Simulation summary

| Crystal | Symmetry | System | measured | Method | Remark | Electron affinity [eV] |
|---|---|---|---|---|---|---|
| ordered Ga0.6Al0.4Sb (100) | Imm2 | 8.7 Å film | - | GGA-PBEsol | - | 4.10 |
| In4GaPAs4 | I-4m2 | (100) surface, 6.3 Å film | - | AM05 | - | 4.41 |
| SiGe | Pnma | (001) surface, 3.4 Å film, hydrogen-capped | - | GGA-PBE | - | 3.41 |
| Li2SnN2 | P-3m1 | (11-20) surface, 4.9 Å film | - | revPBE+D3(BJ) | - | 3.64 |
| calcium orthoplumbate (Ca2PbO4) | Pbam | (010) facet, 4.9 Å film | - | r2SCAN meta-GGA | - | 2.93 |
| Cd2MgSe3 (100) | I-4m2 | 6.4 Å film | - | GGA-PBEsol | - | 3.98 |
| α-magnesium hydride (100) | P42/mnm | 6.7 Å film | - | HSE06 hybrid DFT | - | 2.39 |
| NbReS4 | - | Ta incorporated on the Nb sublattice in a sheet, 25% Ta | - | GGA-PBE | - | 4.33 |
| HfSSe | P-3m1 | two-dimensional (2D) nanosheet, 4 layers | - | GGA-PBE | - | 5.07 |
| Al3Sb2P | Cmc21 | (110) surface, 12.5 Å film | - | GGA-PBE | - | 3.89 |
| rhombohedral sodium niobium oxide (11-20) | R3c | 8.2 Å film | - | BLYP | - | 3.93 |
| α-lithium aluminum oxide (11-20) | - | 5.7 Å film | - | r2SCAN meta-GGA | - | 2.11 |
| C2SiZr (10-10) | P63mc | 8.6 Å film | - | GGA-PBEsol | - | 2.94 |
| Bi2SeTe2 | R-3m | two-dimensional (2D) nanosheet, 1 layer | - | HSE06@PBE | - | 4.25 |
| rhombohedral tungsten disulphide | - | two-dimensional (2D) nanosheet, 5 layers | - | PBE0@PBE | doubtful | 3.62 |
| MoSSe | Pm | two-dimensional (2D) nanosheet, 1 layer | - | HSE06@PBE | doubtful | 3.88 |
| NaCl-type lithium fluoride (001) | - | 5.9 Å film | LiF (Fm-3m): electron affinity 1 eV (nanostructure, 15 nm nanocrystalline film on Si(001), not epitaxial, (e) | DFT-LDA | - | 0.87 |
| SnSb2Te4 | - | sheet | - | GGA-PBEsol | - | 4.29 |
| ordered Ga0.5Al0.5P (11-20) | P3m1 | 9.6 Å film | - | r2SCAN meta-GGA | - | 3.82 |
| ZrO2 | - | (100) film, about 10 Å thick | - | revPBE | - | 3.42 |
| BiTe3Y | R3m | two-dimensional (2D) nanosheet, 2 layers | - | HSE06@PBE | doubtful | 5.49 |
| TiSiO4 | P2/c | (001) surface, 8.9 Å film | - | r2SCAN meta-GGA | - | 4.15 |
| CsCl | - | (110) film, about 14 Å thick, with I for the outermost Cl | - | DFT-LDA | - | 1.55 |
| hexagonal gallium(II) telluride | P63/mmc | two-dimensional (2D) nanosheet, 1 layer | - | HSE06@PBE | - | 3.57 |